Calculated properties

One impact of a neutral 50 eV Ar atom on a-Si₃N₄ with F and NH after structural rearrangement (incident at 75° from the normal, on a line that passes 0.80 Å from H 0.7 Å above the top and 1.53 Å from N at the top, slab at 0 K, depths below the host's highest atom, negative above it) was studied in r²SCAN molecular dynamics (remark: one trajectory, not a mean; a learned potential made the glass), where its kinetic energy of the slab (at 118.4 fs) equals 11.26 eV and its kinetic energy of the slab (at 279.3 fs) equals 6.81 eV. Within harmonic transition-state theory on RPBE//rev-vdW-DF2, the dissociation of Ru(CO)₅* into Ru(CO)₄* and CO* on the Al-terminated RuAl(100) slab precovered by CH₃CH(CH₂)CH₃ at 3.1 per nm² (supercell area of 1.61 nm²) (remark: may be too fast, as any rise to the separated fragments isn't counted; the reactant is unbound in this method, so this means little) is found to have a log10 of the forward rate constant in s⁻¹ (200 °C) of 4.5, a log10 of the forward rate constant in s⁻¹ (300 °C) of 6.1 and a log10 of the forward rate constant in s⁻¹ (400 °C) of 7.2. A C atom (bonded to H and 2 C, and to 2 W of the surface) of intact adsorbed ZrCp(NMe2)3 on bare W(110) (coverage 0.88 per nm²) was studied in PBEsol ΔSCF on r²SCAN+rVV10 geometries (remark: not checked against measurements; partly dissociated, with a bond stretched by over 18%), where its core-level C 1s binding-energy shift (relative to C bonded to H, 2 C and Zr in gaseous ZrCp(NMe2)3, after adding the adsorbate-free surface's work function) equals -0.22 eV. the reaction Rh(EtCp)(CO)2* → Rh(CO)2* + (EtCp)* on Rh(111) was studied in harmonic transition-state theory on optB88-vdW//rev-vdW-DF2 (remark: the same calculation in rev-vdW-DF2 missed its lab check on barriers; a ligand is bound by another atom than usual; it probably has a faster way to split; DFT didn't follow the whole path), where its log10 of the backward rate constant in s⁻¹ (300 °C, per site at unit coverages) equals 5.7. Within r²SCAN on HSE06 geometries, the O-O pair (Oᵢ–Oᵢ) in HfO₂ (hafnia) (Pca2₁) (charge -1, spin 1/2, about C1 symmetry, nucleus: O with 1 O at 2.01 Å and 3 Hf at 2.05 to 2.47 Å, part of the defect and with the most spin) (remark: this charge is never the stable one; the electron may be partly the host's own) is found to have a quadrupole coupling eQVzz/h of ¹⁷O of -7.51 MHz and a net spin on the atom (in its Voronoi cell) of 0.517 electrons. Within PBEsol ΔSCF on r²SCAN+rVV10 geometries, a C atom (in C5H7O2, which has no bond to the surface; bonded to O and 2 C; one of 2 alike) of reacted acetylacetone (enol) (split into C5H7O2 (with no bond to the surface) and H (on O)) on hydroxyl-covered MgO(111) bearing 13.1 bridge-bonded OH per nm² (adsorbate coverage of 1.09 per nm²) (remark: other products may be lower; less sure, as electrons probably drifted into a level that the hole pulls down) is found to have a core-level C 1s binding energy (from the vacuum level of the adsorbate-free surface, calibrated to one measured line) of 290.16 eV. Within binary-encounter-Bethe (BEB) theory on G0W0 levels//ωB97X-D3(BJ), gaseous SbHMe2 (name: hydridodimethylantimony) (remark: not checked against measurements) is found to have an electron energy at the peak of the ionization cross section of 62 eV. A Cl atom (in Cl5Si2; bonded to Si; one of 5 alike) of the adsorbed product of the step O-H* + Si2Cl6 → O-Si(SiCl3)Cl2* + HCl (SiCl3 = trichlorosilyl) on Si0.5Ge0.5(100), with OH on each dimer's Si and H on its Ge, on alternate sides of the row (coverage 0.82 per nm²) was studied in r²SCAN ΔSCF on r²SCAN+rVV10 geometries (remark: not checked against measurements; one random arrangement of the alloy; the product may have lower forms), where its core-level Cl 2p3/2 binding-energy shift (relative to Cl bonded to Si in gaseous Si2Cl6) equals -1.58 eV, its initial-state part of the Cl 2p3/2 shift (relative to Cl bonded to Si in gaseous Si2Cl6) equals -0.37 eV and its final-state (screening) part of the Cl 2p3/2 shift (relative to Cl bonded to Si in gaseous Si2Cl6) equals -1.21 eV. One impact of a neutral 75 eV Ar atom on Si(100)-(2×1):Br with one Br per dimer Si atom (θin = 0°, aimed 0.1 Å from the topmost atom, here Br, along a line 0.10 Å from Br 2.1 Å above the top and 0.70 Å from Si in the top level, surface at 0 K, at peak projectile force) was studied in r²SCAN molecular dynamics (remark: the slab is thin for this impact; one trajectory, not a mean), where its depth of the projectile (below the host's highest atom, negative above it) equals -3.21 Å. an N vacancy plus H close to the interface between SiO₂ and a polar face of GaN (1.3 Å into the GaN from its (0001) gallium-face interface with SiO₂ (interface 1)) was studied in HISS (remark: one site in one model; shallow levels aren't counted; the passivant doesn't stay bonded at the defect; includes a wider rearrangement of the stack; its depth differs with its charge), where its stable charge with the Fermi level at the VBM of GaN equals 4 e and its stable charge with the Fermi level at the CBM of GaN equals 0.00 e. ZrO₂ (polar orthorhombic Pca2₁) doped with Sr on 6.25% of the cation sublattice and charge-balanced by vacancies on 3.12% of O sites ((001) film, in-plane biaxial strain 0%, a single quasi-random Zr₃₀Sr₂O₆₂ configuration, best (lowest) unconstrained path found for reversing P in 32 f.u.) was studied in r2SCAN (remark: not checked against measurements), where its switching barrier equals 29.2 meV per formula unit. Within r2SCAN, an interstitial I atom (Iᵢ) in IrSi (iridium monosilicide) (Pnma) (most stable configuration, I on the site of a displaced Si atom, 6 Ir and 3 Si neighboring I, host Si left off lattice positions, relative to I2 gas) (remark: not checked against measurements; the lowest interstitial has a host atom off its site, which may take a high barrier to reach; the small cell strains the interstitial, raising its energy) is found to have a solution energy (without zero-point energy) of 5.84 eV and a solution energy (with zero-point energy) of 5.87 eV. Within r²SCAN on HSE06 geometries, the W-Al pair (WHf–AlZr) in ordered Hf₀.₅Zr₀.₅O₂ (Pc) (polar orthorhombic phase, Hf and Zr in alternate (001) planes, charge -2, spin 3/2, about C1 symmetry, nucleus: O with 1 Al at 1.87 Å, 1 W at 2.09 Å and 1 Zr at 2.15 Å, 2.09 Å from the atom with the most spin) is found to have a quadrupole coupling eQVzz/h of ¹⁷O of 3.18 MHz and a net spin on the atom (in its Voronoi cell) of 0.125 electrons. amorphous indium gallium zinc oxide (In:Ga:Zn = 2:1:1 in atomic ratio) with interstitial fluorine (site where the defect resides as a fluoride anion in charge state -1, F coordinated by In (2.14 Å), Zn (2.26 Å) and Ga (2.30 Å), Fermi level at the conduction band minimum, relative to ½F₂) was studied in r2SCAN (remark: a learned potential made the glass; not checked against measurements; one site in one model; includes a lasting rearrangement of the glass), where its formation energy (charge -1) equals -3.19 eV. An ordered monolayer of the carboxylic acid C11H5F17O2 (R-COOH → RCOO* + ½ H2, R = 1H,1H,2H,2H-perfluorodecyl) on bare Pt(111) (2.5 molecules per nm², 1 per cell) was studied in r²SCAN+rVV10 on rev-vdW-DF2 geometries (remark: this kind of calculation missed its lab check; such changes were mostly too negative), where its change in work function on coating equals 0.02 eV. Within transition-state theory on HSE06//r²SCAN+rVV10 with r²SCAN+rVV10's prefactor, a single F adatom on bare wurtzite ZnO(10-10) (remark: the same calculation in r2SCAN+rVV10 missed its lab check on barriers; the program warned about an electronic state) is found to have a rate per path of hopping in the second easiest direction (25 °C) of 3.7e-09 s⁻¹, a rate per path of hopping in the second easiest direction (100 °C) of 6.9e-05 s⁻¹, a rate per path of hopping in the second easiest direction (250 °C) of 5.1 s⁻¹ and a rate per path of hopping in the second easiest direction (400 °C) of 2600 s⁻¹.